First-principles data

When an O atom (bonded to 2 In and 1 Ga; 3.64 Å from the defect) at an O vacancy (charge +2; the missing O was bonded to 2 In and 1 Ga; nearest metals Ga at 2.1 Å, In at 2.4 Å, In at 2.8 Å, Ga at 3.5 Å and In at 3.8 Å) in non-crystalline InGaZnO4 formed by cooling at 270 kelvin per picosecond is calculated with LAK on r²SCAN geometries (remark: such values missed their lab check; a learned potential made the glass; includes a lasting rearrangement of the glass), the quadrupole coupling C_Q of ¹⁷O is 4.55 MHz. When AP-stacked bilayer PtS2 along the sliding path from AbC AcB to AbC BaC (εxx = εyy = -4%, atomic planes listed from the bottom, A/B/C for anions and a/b/c for cations) is calculated with optB86b-vdW (remark: the same calculation in r2SCAN+rVV10 missed its lab check; sensitive to the choice of valence shells), the width of a shear domain wall (Frenkel-Kontorova model) is 3.12 nm.